| Formula | Space group | System | Functional | Remark | Result |
|---|---|---|---|---|---|
| CoZn$_3$YO$_6$ | R3m | - | PBE+U | - | highest spin moment of any atom 1.980 Bohr magnetons |
| 1T-platinum diselenide | P$\bar{3}$m1 | under biaxial strain of -4.5% in the (0001) plane, other dimensions fixed | rev-vdW-DF2 | - | density of states within about 0.2 eV of the Fermi energy 0.238 states/eV per atom; total energy per atom referenced to zero strain 66.63 meV per atom; ⟨σ$_∥$⟩ (tension positive) -12.31 GPa |
| Ni$_4$Si$_3$Ge | Pm | under biaxial strain of -3.6% in the (010) plane, other dimensions fixed | PBEsol | doubtful | total energy per atom referenced to zero strain 38.35 meV per atom |
| tungsten disulfide (WS$_2$) | P6$_3$/mmc | (0001) in-plane biaxial strain of +1% | LDA | - | total energy per atom referenced to zero strain 3.260 meV per atom; ⟨σ$_∥$⟩ (tension positive) 3.034 GPa |